monoclinic NiZr2Se6 (C2/m, No. 12); r2SCAN+rVV10; electric field gradient (EFG) Vzz at nickel nuclei -6.59 ×10²¹ V/m²; asymmetry parameter of the electric field gradient at Ni 0.52; Ni quadrupolar coupling constant CQ (absolute value) 25.8 MHz; highest zero-field quadrupole resonance frequency of the Ni nuclei 13.5 MHz; electric field gradient (EFG) Vzz at zirconium nuclei 3.74 ×10²¹ V/m²; asymmetry parameter of the electric field gradient at Zr 0.41
Ra2GdNpO6 (Fm-3m); r2SCAN+U; electric field gradient (EFG) Vzz at radium nuclei 0.94 ×10²¹ V/m²; asymmetry parameter of the electric field gradient at Ra 0.00; electric field gradient (EFG) Vzz at gadolinium nuclei 1.27 ×10²¹ V/m²; asymmetry parameter of the electric field gradient at Gd 0.00; Gd quadrupolar coupling constant CQ (absolute value) 38.9 MHz; highest zero-field quadrupole resonance frequency of the Gd nuclei 19.4 MHz
orthorhombic NiCuAu2 (Cmmm, No. 65); DFT (r2SCAN); electric field gradient (EFG) Vzz at nickel nuclei 0.54 ×10²¹ V/m²; asymmetry parameter of the electric field gradient at Ni 0.60; Ni quadrupolar coupling constant CQ (absolute value) 2.11 MHz; highest zero-field quadrupole resonance frequency of the Ni nuclei 1.11 MHz; electric field gradient (EFG) Vzz at copper nuclei 0.96 ×10²¹ V/m²; asymmetry parameter of the electric field gradient at Cu 0.55
orthorhombic HfFe6Zn6 (Immm, No. 71); DFT (r2SCAN); electric field gradient (EFG) Vzz at hafnium nuclei 6.92 ×10²¹ V/m²; asymmetry parameter of the electric field gradient at Hf 0.48; Hf quadrupolar coupling constant CQ (absolute value) 564 MHz; highest zero-field quadrupole resonance frequency of the Hf nuclei 118 MHz
Sc4BBi2 (I4/mmm); DFT (r2SCAN); electric field gradient (EFG) Vzz at boron nuclei -0.05 ×10²¹ V/m²; asymmetry parameter of the electric field gradient at B 0.00; B quadrupolar coupling constant CQ (absolute value) 0.052 MHz; highest zero-field quadrupole resonance frequency of the B nuclei 0.026 MHz; electric field gradient (EFG) Vzz at bismuth nuclei -16.2 ×10²¹ V/m²; asymmetry parameter of the electric field gradient at Bi 0.00
LaMgB3O7 (Cmme); DFT (r2SCAN); electric field gradient (EFG) Vzz at lanthanum nuclei -17.0 ×10²¹ V/m²; asymmetry parameter of the electric field gradient at La 0.96; La quadrupolar coupling constant CQ (absolute value) 84.7 MHz; highest zero-field quadrupole resonance frequency of the La nuclei 16.3 MHz; electric field gradient (EFG) Vzz at magnesium nuclei -2.35 ×10²¹ V/m²; asymmetry parameter of the electric field gradient at Mg 0.88
rhombohedral PtBi2Te (R-3m, No. 166); r2SCAN+rVV10; electric field gradient (EFG) Vzz at bismuth nuclei 17.3 ×10²¹ V/m²; asymmetry parameter of the electric field gradient at Bi 0.00; Bi quadrupolar coupling constant CQ (absolute value) 177 MHz; highest zero-field quadrupole resonance frequency of the Bi nuclei 29.4 MHz; electric field gradient (EFG) Vzz at tellurium nuclei 9.07 ×10²¹ V/m²; asymmetry parameter of the electric field gradient at Te 0.00
ScIr2Al (P4/mmm); DFT (r2SCAN); electric field gradient (EFG) Vzz at scandium nuclei -0.21 ×10²¹ V/m²; asymmetry parameter of the electric field gradient at Sc 0.00; Sc quadrupolar coupling constant CQ (absolute value) 1.14 MHz; highest zero-field quadrupole resonance frequency of the Sc nuclei 0.244 MHz; electric field gradient (EFG) Vzz at aluminum nuclei 0.99 ×10²¹ V/m²; asymmetry parameter of the electric field gradient at Al 0.00
ICl5 (Pm); r2SCAN+rVV10; electric field gradient (EFG) Vzz at iodine nuclei -128 ×10²¹ V/m²; asymmetry parameter of the electric field gradient at I 0.30; I quadrupolar coupling constant CQ (absolute value) 2137 MHz; highest zero-field quadrupole resonance frequency of the I nuclei 630 MHz
C15 NpOs2; DFT (r2SCAN); electric field gradient (EFG) Vzz at neptunium nuclei 0.00 ×10²¹ V/m²
orthorhombic FeInO3 (Pnma, No. 62); r2SCAN+U; electric field gradient (EFG) Vzz at iron nuclei 3.74 ×10²¹ V/m²; asymmetry parameter of the electric field gradient at Fe 0.40; electric field gradient (EFG) Vzz at indium nuclei -9.46 ×10²¹ V/m²; asymmetry parameter of the electric field gradient at In 0.73; In quadrupolar coupling constant CQ (absolute value) 177 MHz; highest zero-field quadrupole resonance frequency of the In nuclei 28.1 MHz
hexagonal HfZrGe (P-62m, No. 189); DFT (r2SCAN); electric field gradient (EFG) Vzz at hafnium nuclei -5.79 ×10²¹ V/m²; asymmetry parameter of the electric field gradient at Hf 0.80; Hf quadrupolar coupling constant CQ (absolute value) 471 MHz; highest zero-field quadrupole resonance frequency of the Hf nuclei 94.1 MHz; electric field gradient (EFG) Vzz at zirconium nuclei 3.25 ×10²¹ V/m²; asymmetry parameter of the electric field gradient at Zr 0.95